{"compound": "Sn1 Ti3", "space_group": "Pm-3m", "system": "(1 1 1) surface, slab thickness = 7.2 Å", "method": "revPBE", "density of states N(E) averaged over approximately EF ± 0.2 eV [states/eV per atom]": 1.649}
{"compound": "Na4PBr", "space_group": "R-3m", "system": "S substituting for Br, 1 in 4", "method": "PBE0", "remark": "doubtful", "theoretical widest gap in the density of states around EF [eV]": 0.911, "total magnetization of the cell [μ_B]": 0.000, "highest spin magnetic moment among all atomic sites [μ_B]": 0.000}
{"compound": "zinc-blende BeS", "space_group": "F-43m", "method": "optB88-vdW", "remark": "doubtful", "largest normal-mode wavenumber at the simulation cell's Brillouin-zone center [cm-1]": 794.0}
{"compound": "Pt1 S1 Te3 Ti1", "space_group": "Pm", "system": "two-dimensional (2D) nanosheet, layer count 2", "method": "r²SCAN+rVV10", "remark": "doubtful", "work function Φ [eV]": 4.53}
{"compound": "Mo1 S3 Se1 Ta1", "space_group": "P3m1", "system": "neutral sulfur vacancy (V_S) (site 2 of 3), supercell of 24 atoms", "method": "optB88-vdW", "density of states N(E) averaged over approximately EF ± 0.4 eV [states/eV per atom]": 0.426}
{"compound": "S2 Se5 Sn7", "space_group": "C2/m", "system": "(1 1 0) surface, slab thickness = 8.1 Å", "method": "SevenNet-l3i5 (machine-learned potential)", "specific surface energy [J/m^2]": 0.20}
{"compound": "fluorite-type PtSn2", "space_group": "Fm-3m", "system": "(1 1 1) surface, slab thickness = 7.4 Å", "method": "PBEsol", "work function Φ [eV]": 4.30}
{"compound": "Ga1 In1 Se1 Te1", "space_group": "P3m1", "system": "two-dimensional (2D) nanosheet, layer count 3", "method": "PBE+D3", "remark": "doubtful", "conduction band minimum below the vacuum level [eV]": 4.18}
{"compound": "PdPt2Ni3Ge2Si", "space_group": "Pm", "method": "PBEsol", "average distance from Pt to its 11 nearest neighbors [Å]": 2.712, "average distance from Pd to its 11 nearest neighbors [Å]": 2.709}
{"compound": "Mg (magnesium metal)", "space_group": "R-3m", "system": "(0001) surface, slab thickness = 5.2 Å", "method": "PBE", "remark": "doubtful", "density of states N(E) averaged over approximately EF ± 0.2 eV [states/eV per atom]": 0.566}
{"compound": "YScInN3", "space_group": "P3m1", "method": "PBE", "ΔHf [eV per atom]": -1.05}
{"compound": "S1 Se1 W1", "space_group": "P-6m2", "system": "neutral sulfur interstitial (S_i), vs. pure elements, 24 atoms/cell", "method": "MACE-MPA-0+D3(BJ) (machine-learned potential)", "formation enthalpy [eV]": 1.23}